PBEsol run on corundum-type V2O3 (remark: doubtful: the result may have an error that comes from the set-up or the analysis) finished: highest Gamma-point phonon wavenumber of the calculated cell = 633.3 cm-1
r2SCAN run on Rb2AgNbO4 [I-4] finished: highest Gamma-point phonon wavenumber of the calculated cell = 803.3 cm-1
HSE06 run on Cs2Rb6Te3Se [Fmm2] finished: highest Gamma-point phonon wavenumber of the calculated cell = 90.47 cm-1, CsRb3Te2–CsRb3Se2 mixing energy (P-4m2 endmembers as reference) = 4.397 meV atom⁻¹
r2SCAN run on IrPS [P213] finished: highest Gamma-point phonon wavenumber of the calculated cell = 473.3 cm-1
MACE-MPA-0 (machine-learned potential) run on CoPt2Pd [P-1] finished: highest Gamma-point phonon wavenumber of the calculated cell = 217.2 cm-1
PBEsol run on ordered In0.25Al0.75P [Pmm2] finished: highest Gamma-point phonon wavenumber of the calculated cell = 437.6 cm-1
r2SCAN run on wurtzite ZnSe finished: highest Gamma-point phonon wavenumber of the calculated cell = 213.6 cm-1
rVV10 run on rocksalt SrO [Fm-3m] finished: highest Gamma-point phonon wavenumber of the calculated cell = 312.6 cm-1